Calculations on a pair of neutral Be and Ga atoms in vacuum (lowest electronic state found, relative to the separate atoms) with scalar-relativistic Hartree-Fock (remark: not checked against measurements) yield a pair interaction energy at an interatomic distance of 0.1 Å of 8755.1 eV, a pair interaction energy at an interatomic distance of 0.125 Å of 6091.5 eV, a pair interaction energy at an interatomic distance of 0.15 Å of 4422.4 eV, a pair interaction energy at an interatomic distance of 0.2 Å of 2516.2 eV, a pair interaction energy at an interatomic distance of 0.25 Å of 1547.4 eV and a pair interaction energy at an interatomic distance of 0.3 Å of 1018.0 eV. Calculations on HF-mediated Si–O bond scission in the SiO₂ model cluster Si(OSiH₃)(OH)₂-OH in water (3 further explicit waters, etchant at 1 mol/L, associative path) with ωB97M-V/SMD//B3LYP-D4 (remark: this method missed its lab check) yield an electronic energy of TS3 (Si-O bond cleavage) relative to the separated reactants of -34.6 kJ/mol and an electronic energy ΔE of the product complex referenced to the free reactants of -64.5 kJ/mol. With ωB97M-V//PBE0-D3(BJ), we obtain for the gas-phase reaction Co(acac)(C4H6) → Co(C4H6) + acac (C4H6: butadiene, acac: acetylacetonato) (remark: not checked against measurements; spin-contaminated; a ground state's spin is unsure) a bond strength as the dissociation enthalpy at T = 298 K of 431.4 kJ/mol, a reaction Gibbs free energy at 298 K and 1 bar of 370 kJ/mol, a reaction Gibbs free energy at 500 K and 1 bar of 327 kJ/mol and a reaction Gibbs free energy at 700 K and 1 bar of 285 kJ/mol. Calculations on the gas-phase dissociative ionization e⁻ + YCl3(CO) → YCl2(CO)⁺ + Cl + 2 e⁻ with r2SCAN-D4//ωB97X-D3(BJ) (remark: not checked against measurements) yield a thermochemical threshold at 0 K of 11.56 eV. With HSE06 ΔSCF on r2SCAN+rVV10 geometries, we obtain for an N atom (in C9H24HfN3; bonded to 2 C and Hf) of the adsorbed product of the step Hf(NEtMe)4 → Hf(NEtMe)3* + NEtMe* on bare Ge(100) slab with p(2×2) dimer buckling (coverage 0.78 per nm²) (remark: its lab check passed, but had no case like this; the product may have lower forms) a N 1s BE (vs. E_vac of the adsorbate-free surface, one-point calibration to experiment) of 403.08 eV. Calculations on the gas-phase dissociative ionization e⁻ + B(tBu)Cl2 → B(tBu)Cl + Cl⁺ + 2 e⁻ with B2GP-PLYP-D3(BJ)//ωB97X-D3(BJ) (remark: not checked against measurements) yield a thermochemical threshold at 0 K of 18.04 eV. Calculations on Y on Zr's site next to interstitial H in monoclinic ZrO2 (P21/c) (charge 0, C1 symmetry, local vibrational mode: the 2nd highest of 2, a bend or wag of H across its bond to O) with r2SCAN yield a ν_harm of 883 cm^-1 and a harmonic wavenumber after ¹⁶O → ¹⁸O isotopic substitution of one oxygen atom 0.97 Å from the defect's hydrogen of 880 cm^-1. Calculations on the reaction O-H* + Ru(cymene)(chd) → O-Ru(chd)(cymene·H)* (Ru(cymene)(chd) = (1,3-cyclohexadiene)(p-cymene)ruthenium) at a full inhibitor layer of acetic acid (bound by AcOH + OH* → C2H3O2* + H2O; 3.4 per nm²) on a-SiO₂ slab with 4.1 surface OH per nm² (1.45 nm² cell) with r2SCAN+rVV10 (remark: an unconfirmed saddle; one patch of a glass that a learned potential made; the slab has a lower form) yield a reacting H-C distance at the transition state of 1.42 angstrom, a reacting Ru-O distance at the transition state of 2.49 angstrom, a reacting O-H distance at the transition state of 1.34 angstrom and a reacting Ru-C distance at the transition state of 2.21 angstrom. With RPBE on r2SCAN geometries, we obtain for Ni migration by the vacancy mechanism in Ta4N3 (I4/mmm) (an ordered alloy, on Ta's site, paired with a vacancy of Ta) (remark: not checked against measurements; activation energies built on it missed their lab check) a migration barrier within the (001) plane of 4.08 eV, an upper bound on the barrier to 3D long-range migration, Em of 4.15 eV and an energy of the highest solute–vacancy exchange transition state above the lowest-energy solute–vacancy pair of 1.10 eV. With rev-vdW-DF2, we obtain for NH₂NH* on Cl-precovered Mo(110), 8.9 Cl nm⁻² (1.12 nm² cell) (remark: the layer rearranges into a higher form than its reference, and a lower one may exist) a net Bader charge of the adsorbate of -0.40 e, a change in surface work function after adsorption of -0.35 eV and a largest harmonic frequency of the adsorbed species of 3318 cm^-1. With HSE06 on r2SCAN geometries, we obtain for an O atom (bonded to 1 In, 1 Ga and 1 Zn; 3.94 Å from the defect) at an O vacancy holding two H (charge +2; as one H on metal and a hydroxyl; the missing O was bonded to 2 In, 1 Ga and 1 Zn; nearest metals Zn at 2.0 Å, Ga at 2.1 Å, In at 2.6 Å, In at 2.7 Å and Ga at 3.3 Å) in a-InGaZnO₄ (low density, 4.75 g/cc) (remark: such values missed their lab check; a learned potential made the glass) a ¹⁷O quadrupolar coupling constant C_Q of 5.86 MHz. Calculations on atomic O adsorbed on bare WC(0001), ending in W (coverage 1.14 per nm²) with rev-vdW-DF2 yield a shortest bond from adsorbate O to surface W of 2.06 angstrom. Calculations on an individual gold atom on otherwise adsorbate-free W₂N(001) with a tetragonal β-Mo₂N-type lattice (unreacted with the surface) with RPBE (remark: the same calculation in r2SCAN+rVV10 missed its lab check; the surface is metastable, as it has a lower form) yield an adsorption energy relative to the isolated gas-phase atom (positive = exothermic) of 3.11 eV. Calculations on the orthorhombic Ni₂Si(100) surface (Pnma) (outer planes as cut: Ni/Ni/Ni/Si at depths of 0.0/0.4/1.1/1.3 Å, axes: 5.0 × 3.7 × 7.0 Å) with rev-vdW-DF2 (remark: not checked against measurements) yield an electron work function of 4.8 eV. In experiments on Ni2Si (Pnma), the work function is 4.94 eV. Calculations on an H atom (neighbours Ga at 1.68 Å (which has 4 O), Ga at 1.68 Å (4 O); nearest O at 2.39 and 2.55 Å) at an O vacancy holding one H (charge 0; as H on metal; the missing O was bonded to 3 Ga; nearest metals Ga at 1.5 Å, Ga at 2.0 Å, Ga at 2.7 Å, Zn at 2.8 Å and Zn at 3.4 Å) in amorphous Ga-Zn-O with Ga:Zn = 2:1 with LAK on r2SCAN geometries (remark: a learned potential made the glass; this form is never the stable one in HSE06) yield a local s spin magnetization inside the PAW sphere of 0.002 electrons. With r2SCAN+rVV10//rev-vdW-DF2, we obtain for SiCl2OCH(CH3)2 adsorbed on Si-terminated C49-TiSi2(021) (axes a < c < b) (remark: the same calculation in rev-vdW-DF2 missed its lab check) a formation energy with respect to gaseous CH₄, H₂O, SiH₄, HCl and H₂ of -1.44 eV.